First-principles data

## Sr8Cu3In4N5 (Immm)
r2SCAN with spin–orbit coupling results
remark: The undoped crystal's own electrons and holes change the coefficient by 10 μV/K or more up to 10²⁰ per cm³ at 300 K, up to 10²⁰ at 600 K and up to 10²¹ at 900 K, and the second set's often at heavier doping and lower temperature too. Those values, of which some even have their sign reversed, hang on the overlap, and on giving electrons and holes the same relaxation time. r2SCAN can close a real gap
σ$_{aa}$/τ at zero doping and T = 300 K: 240 ×10¹⁸ per Ω m s
σ$_{aa}$/τ at zero doping and T = 600 K: 260 ×10¹⁸ per Ω m s
σ$_{aa}$/τ at zero doping and T = 900 K: 270 ×10¹⁸ per Ω m s
undoped conductivity σ along lattice vector b divided by scattering time τ at 300 K: 4.0 ×10¹⁸ per Ω m s
undoped conductivity σ along lattice vector b divided by scattering time τ at 600 K: 4.3 ×10¹⁸ per Ω m s
undoped conductivity σ along lattice vector b divided by scattering time τ at 900 K: 4.7 ×10¹⁸ per Ω m s

## Y$_{5}$Nb$_{2}$O$_{12}$ (C2/m, No. 12)
r2SCAN and HSE06 results
maximum polar-mode LO frequency ω$_{LO}$: 759 cm-1

## ZnPdPt$_{2}$O$_{6}$ (Cmmm, No. 65)
r2SCAN meta-GGA results
average volume per atom: 11.2 Å³ per atom

## YCuTe2 (P3m1)
r2SCAN+rVV10 results
root-mean-square displacement of Y along one axis at 298 K: 0.099 Å
root-mean-square displacement of Cu along one axis at 298 K: 0.123 Å
root-mean-square displacement of Te along one axis at 298 K: 0.096 Å

## BaMg$_{2}$Sb$_{2}$ (P$\bar{3}$m1, No. 164)
r2SCAN+rVV10 and r2SCAN results
Fröhlich α (electrons): 0.775
electron polaron binding energy E$_{p}$: 17 meV
polaron effective mass m*$_{p}$ (electron): 0.41 mₑ
hole polaron coupling constant (Froehlich alpha): 0.718
hole-polaron binding energy E$_{b}$: 16 meV
effective mass of the hole polaron: 0.48 mₑ

## TlPd$_{3}$O$_{4}$ (Fm$\bar{3}$m, No. 225), holes
HSE06 with spin–orbit coupling results
Seebeck coefficient at 900 K and a carrier concentration of 1e+18 cm⁻³: 761 μV/K
Seebeck coefficient at 900 K and a carrier concentration of 1e+19 cm⁻³: 563 μV/K
Seebeck coefficient at 900 K and a carrier concentration of 1e+20 cm⁻³: 366 μV/K
Seebeck coefficient at 900 K and a carrier concentration of 1e+21 cm⁻³: 177 μV/K

## Th$_{2}$N$_{2}$Te (I4/mmm, No. 139), holes
r2SCAN with spin–orbit coupling results
Seebeck coefficient at 300 K and a carrier concentration of 1e+18 cm⁻³: 393 μV/K
Seebeck coefficient at 300 K and a carrier concentration of 1e+19 cm⁻³: 205 μV/K
Seebeck coefficient at 300 K and a carrier concentration of 1e+20 cm⁻³: 80 μV/K
Seebeck coefficient at 300 K and a carrier concentration of 1e+21 cm⁻³: 39 μV/K

## BiAu$_{3}$O$_{6}$ (C2/m, No. 12)
r2SCAN meta-GGA results
root-mean-square displacement of Bi along one axis at 298 K: 0.096 Å
root-mean-square displacement of Au along one axis at 298 K: 0.079 Å
root-mean-square displacement of O along one axis at 298 K: 0.108 Å

## Sr2SnSe3 (Immm)
r2SCAN with spin–orbit coupling results
thermopower S (undoped, T = 900 K): -307 μV/K

## AgCr$_{2}$Se$_{4}$ (Fd$\bar{3}$m, No. 227), for T = 300 K
r2SCAN meta-GGA results
50% thermal conductivity accumulation frequency at 100 nm grain size: 45 cm-1
90% thermal conductivity accumulation frequency at 100 nm grain size: 126 cm-1

## BiZn2O2(PO4) (Pnma)
r2SCAN meta-GGA results
electronic contribution to the dielectric constant: 3.79
lattice contribution to the static dielectric constant: 10.7
refractive index (RI): 1.95
optical anisotropy Δn: 0.127
reflectance in the transparent region below the gap: 0.103
optical polarizability: 14.1 Å³ per formula unit

## C$_{8}$H$_{5}$KO$_{4}$ (Pca2$_{1}$, No. 29)
r2SCAN+rVV10 results
high-frequency edge of the phonon DOS: 3198 cm-1
arithmetic mean of the phonon frequencies: 969 cm-1
T$_{D}$ derived from the average phonon frequency: 1859 K
widest phononic band gap: 753 cm-1
zero-point vibrational energy (ZPVE): 180.2 meV atom⁻¹
isochoric specific heat capacity (298 K): 0.938 kJ/(kg K)

## TiO(IO$_{3}$)$_{2}$ (Cmc2$_{1}$, No. 36)
r2SCAN+rVV10 and r2SCAN results
elastic constant C$_{11}$: 94.0 GPa
elastic constant C$_{12}$: 16.6 GPa
elastic constant C$_{13}$: 14.9 GPa
elastic constant C$_{22}$: 66.1 GPa
elastic constant C$_{23}$: 3.6 GPa
elastic constant C$_{33}$: 155 GPa

## Ca$_{4}$BiAsO (I4mm, No. 107), for T = 300 K
r2SCAN meta-GGA results
50% thermal conductivity accumulation frequency at 100 nm grain size: 60 cm-1
90% thermal conductivity accumulation frequency at 100 nm grain size: 252 cm-1

## orthorhombic K$_{3}$SbS$_{4}$
r2SCAN+rVV10 and r2SCAN results
remark: signs depend on the cell's orientation
piezo constant e15: -0.44 C/m2
piezo constant e24: 0.22 C/m2
piezo constant e31: -0.31 C/m2
piezo constant e32: 0.14 C/m2
piezo constant e33: 0.04 C/m2

## RbGa$_{3}$ (I$\bar{4}$m2, No. 119)
r2SCAN meta-GGA results
elastic constant C$_{11}$: 89.2 GPa
elastic constant C$_{12}$: 6.5 GPa
elastic constant C$_{13}$: 14.5 GPa
elastic constant C$_{33}$: 91.7 GPa
elastic constant C$_{44}$: 29.4 GPa
elastic constant C$_{66}$: 14.7 GPa